Computed values

* alpha-Al₂O₃ in No. 167, In_Al, net spin 0 μB at charge 0 and 1 μB at charge -1: hybrid DFT (HSE06) (remark: one charge is never the lowest (negative U); from an extrapolated curve; such values missed their lab check) structural relaxation energy of the q = -1 state from the atomic positions of the q = 0 state 1.48 eV, Huang–Rhys factor for lattice relaxation after the charge-state change 0 → -1, evaluated in charge state -1 33
* hydroxylated (1̄11)-oriented monoclinic HfO₂ surface with 2.3 × 10¹⁴ terminal and 2.3 × 10¹⁴ bridging OH per cm², gain peak (mostly the O-H stretch of hydrogen-bonded OH bonded to three Hf) in the infrared difference spectrum (after less before, reacting groups only, field normal to the surface, 20 cm-1 line width) of the step O-H* + O-MoO2Cl* → (O)2MoO2* + HCl (earlier: MoO2Cl2 binds at O-H and loses Cl as HCl), 1.3 nm² cell: r²SCAN+rVV10 (remark: not checked against measurements; other bonds also changed, which the equation doesn't show; the product may have lower forms) ΔIIR gained per cell (equal-height single line) 45 km/mol
* ScF3(100) at its fivefold site, ligand transfer F* + BCl3 → Cl* + BFCl2, which hands Cl to a top Sc atom (originally bonded to 5 F; already with 1 Cl in place of as many F), 1.62 nm² cell: rev-vdW-DF2//r²SCAN+rVV10 (remark: r2SCAN+rVV10 missed its lab check on barriers; a higher saddle may lie on the way; a lower path may exist; other bonds change too; the barrier may be largely the molecule's release from another site; the product has a lower form; the saddle covers only part of the step; the saddle may be that of another motion) overall energy barrier, desorption included (largest energy rise from any state to any later state) 1.24 eV
* a shorted capacitor of polar (Pca21) Hf0.5Zr0.5O2 (001) between N-ended ZrN(111) electrodes, 8 cation planes thick, ordered alloy, rock-salt ZrN strained to fit the film, abrupt single-domain model, polarization counted from cubic fluorite: RPBE on r²SCAN+rVV10 geometries (remark: not checked against measurements; the electrode is strained by up to 6.7%; an electrode reconstructed) out-of-plane electric field in the film (negative when opposite to the polarization) 2.8 MV/cm
* one Ru adatom at the A step of Au(111), the step with a square microfacet: r²SCAN+rVV10 (remark: this method missed its lab check on metal adatoms; one such structure, met by chance) E_ads relative to the isolated atom, incorporated or surface-restructured configuration -4.738 eV
* rutile SnO2 in P42/mnm, Cd on Sn's site, charge +1, spin 3/2, about C1 symmetry, nucleus: Sn with 6 O at 1.99 to 2.12 Å, 2.12 Å from the atom with the most spin: r²SCAN on HSE06 geometries (remark: the isotropic part lacks core polarization) Fermi contact term of the ¹¹⁹Sn hyperfine interaction 59.0 MHz, axial component b of the tin-119 hyperfine tensor (A∥ = A_iso + 2b) 1.36 MHz
* V_O defect in the interface region of a-La₂O₃ on a-SiO₂, 2.4 Å into the amorphous La2O3 from interface 1, total charge 0, reaction: the O vacancy + H2 → 2 H on its cations: HISS (remark: one path at one site in one model; the start was held apart, and is no minimum; a lower spin state wasn't relaxed; not checked against measurements) energy difference between final and initial states, E_f − Ei -1.82 eV
* Hf₀.₇₅Zr₀.₂₅O₂:Al (Pca2₁, 6.25% cation-site substitution, 1.56% of O sites vacant for charge balance), stress-free, one quasi-random Hf23Zr7Al2O63 cell, single domain, axis 1 the long one and 3 along the polarization as counted from fluorite: hybrid DFT (HSE06) (remark: not checked against measurements) elastic stiffness C44 78 GPa, elastic stiffness C55 58 GPa, elastic stiffness C66 100 GPa
* interstitial H in the SiO₂/Si(001) interface region, 0.6 Å into the amorphous SiO2 from interface 1, bonded to 2 Si at charge +1, bonded to 1 Si at charge -1, Fermi level at the VBM of Si, against H2 molecules: HISS (remark: one site in one model; not checked against measurements) formation energy, charge state -1 2.44 eV
* unsupported (001) nanosheet comprising 6 cationic layers of m-ZrO₂ (P21/c), 2×1 cell, bare, doped with 1 Hf for Zr per 54 Å² cell, dopants in the outermost cation layer: r²SCAN+rVV10 (remark: not checked against measurements) solution energy (taking up monoclinic HfO2 and giving off monoclinic ZrO2) 0.094 eV per Hf, doping-induced change in the vacuum level difference (dopant-side surface minus opposite surface) 0.04 eV
* the reactant complex of the gas-phase protolysis Ru(Me-amd)2(CO)2 + H2O2 → Ru(Me-amd)(OOH)(CO)2 + HMe-amd, singlet; HMe-amd: N,N'-dimethylacetamidine, Me-amd: N,N'-dimethylacetamidinate: ωB97X-D3(BJ) ruthenium–nitrogen distance for the bond that the reaction cleaves 2.08 Å, Mayer bond order of the reaction's scissile Ru–N bond 0.95, hydrogen–oxygen distance for the bond that the reaction cleaves 0.99 Å, Mayer bond order of the reaction's scissile H–O bond 0.94, Ru–O distance (bond formed in the reaction) 4.06 Å, bond order (Mayer) of the Ru–O bond formed on going from reactants to products 0.00
* SH/H-terminated Ge(100)-(2×1) (one of each per dimer, all SH on the same side of the dimer row), band of the bend of GeH bonded to three Ge (2 modes per cell) at the reacting site after the step S-H* + MoO2Cl2 → S-MoO2Cl* + HCl, 1.3 nm² cell: DFT (PBEsol) (remark: not checked against measurements; the product may have lower forms) infrared intensity per cell for polarization perpendicular to the surface 0.1 km/mol
* ferroelectric Pca2_1 Hf₀.₅Zr₀.₅O₂(001) film sandwiched between Ta-terminated TaN(111) electrodes under short-circuit conditions, 8 cation planes thick, ordered alloy, rock-salt TaN strained to fit the film, abrupt single-domain model, polarization counted from cubic fluorite, with 1/2 O removed and 1/2 F added for each outermost cation at its top interface, polarized away from the top interface, at the interface that the polarization points toward: r²SCAN+rVV10 (remark: not checked against measurements) number of contacts per unit area between film O and electrode Ta atoms 11.4 per nm², minimum distance between O in the film and Ta in the electrode 2.02 Å, mean contact distance d(O_film–Ta_electrode) 2.14 Å, number of contacts per unit area between film Zr and electrode Ta atoms 13.9 per nm², minimum distance between Zr in the film and Ta in the electrode 2.88 Å, mean contact distance d(Zr_film–Ta_electrode) 3.24 Å
* amorphous In-Ga oxide (In:Ga = 2:1), O atom (of a hydroxyl; neighbours In at 2.24 Å (which has 5 O), In at 2.29 Å (6 O), In at 2.37 Å (6 O); H at 0.982 Å; 0.98 Å from the defect) at interstitial H (charge -1; as a hydroxyl; nearest metals In at 2.4 Å, In at 2.5 Å, In at 2.5 Å, In at 2.9 Å and Ga at 3.2 Å): HSE06 ΔSCF on r²SCAN geometries (remark: a learned potential made the glass; it may ionize in a larger cell; metals trap two of the electrons, and in HSE06 such forms are almost never as stable as charge +1; includes a lasting rearrangement of the glass; without the cell's charged background, about 0.2 eV higher per unit of positive charge) O 1s binding energy relative to the average for oxygen in the defect-free film 0.55 eV
* beta-Si₃N₄, (B_Si + Si_N) complex, charge +1, spin 1/2, on the N site with 3 Si at a mean 1.73 Å, about C1 symmetry, nucleus: Si with 4 N at 1.71 to 1.86 Å, 2.83 Å from the atom with the most spin: hybrid DFT (HSE06) local spin population from Voronoi analysis 0.008 electrons, atomic s spin population ρs (PAW sphere) 0.002 electrons, p contribution to the site's PAW-sphere spin magnetisation 0.002 electrons, Nd↑ − Nd↓ in the atom's PAW sphere 0.001 electrons
* monoclinic ZrO₂ in No. 14, (La_Zr + Hᵢ) complex, charge -1, spin 1/2, about C1 symmetry, nucleus: Zr with 7 O at 2.09 to 2.27 Å, 3.32 Å from the atom with the most spin: PBEsol on HSE06 geometries (remark: not checked against measurements; this charge is never the stable one; the sign means little, as η is near 1) e²qQ/h (⁹¹Zr) -18.5 MHz
* wurtzite ZnO in P63mc, Pt on Zn's site, in its lowest form at each charge: DFT (r2SCAN) (remark: the spin is unsure; not checked against measurements) relaxation volume (charge state +2, electron reservoir at the VBM) 13.5 Å3, relaxation volume (charge state +2, electron reservoir at the CBM) 16.8 Å3, biaxial strain coefficient of the formation energy ((001) plane, tensile strain positive) in charge state +2, Fermi energy at the valence-band maximum -216 meV/%, dE_f/dε (uniaxial stress ∥ [100], tensile ε > 0, q = +2, EF = E_VBM) -57 meV/%
* bare Al(111), C atom (in C2H5; bonded to 2 H and C, and to Al of the surface; one of 2 alike) of the adsorbed product of the step ZnEt* → Zn* + Et* (earlier: ZnEt2 dissociates at its bond to Et), coverage 0.91 per nm²: r²SCAN+rVV10 (remark: the product may have lower forms) C-H bond distance 1.10 Å, carbon–carbon bond length 1.53 Å, d(C–Al_surf) 2.01 Å, Δz above the uppermost heavy atom of the adsorbate-free surface 2.6 Å
* amorphous indium gallium zinc oxide with an atomic ratio of In:Ga:Zn = 3:2:1, O atom (bonded to 3 In and 1 Ga at 1.87 to 2.29 Å), defect-free, quenched sample 3: r²SCAN with semicore states (remark: such values missed their lab check; a learned potential made the glass) ¹⁷O quadrupole coupling C_Q (eQV_zz/h) 2.48 MHz
* hexagonal WC in No. 187, Bᵢ, most stable site, B next to 3 C: DFT (r2SCAN) lowest of the three local vibrational mode energies of B (host atoms fixed) 86 meV, second-lowest of the three local vibrational mode energies of B (host atoms fixed) 93 meV, highest vibrational mode energy ħω of B (host atoms fixed) 93 meV
* alpha-cristobalite SiO₂ (101) surface carrying 4.9 × 10¹⁴ single silanols/cm², band of the C-H stretch of CH3 bonded to N (the higher in wavenumber of 2 such; one mode per cell) at the reacting site after the step Hf-O-H* + Zr(NMe2)4 → Hf-O-Zr(NMe2)3* + HNMe2 (earlier: HfCl4 binds at O-H and loses Cl as HCl, then H2O replaces the grafted group's Cl with OH, releasing HCl (three times)), 1.6 nm² cell: r²SCAN+rVV10 (remark: not checked against measurements; the product may have lower forms) infrared intensity per cell for polarization perpendicular to the surface 22 km/mol
* intermediate in the aqueous oxidation of the Si-Ge bond of SiH(GeH3)(OH)-GeH3 (a cluster model of SiGe) by H2O2 with HCl, 3 further explicit waters, etchant at 1 mol/L, its parts already together, multistep oxidation; at this point: adduct: B3LYP-D4/C-PCM Si–Ge distance to the leaving group 2.385 Å
* hexagonal TaSi₂ in No. 180, Sᵢ, another low site, S next to 4 Si and 3 Ta, host Si displaced off the lattice sites, 0.83 Å from the nearest ideal Si site: r²SCAN+rVV10 on rescaled r²SCAN geometries (remark: not checked against measurements) site energy relative to the r2SCAN minimum, S surrounded by 3 Si and 4 Ta with displaced host Si, ZPE-uncorrected 0.14 eV
* P21/c monoclinic phase of HfO₂ with La dopants on 6.25% of cation sites and Ta co-dopants on 6.25%, clamped to the polar phase's (001) plane at 0% biaxial strain, in its own lowest orientation, one quasi-random Hf28La2Ta2O64 cell: HSE06 on r²SCAN+rVV10 geometries (remark: not checked against measurements) calculated band-gap energy (counting any defect levels) 5.25 eV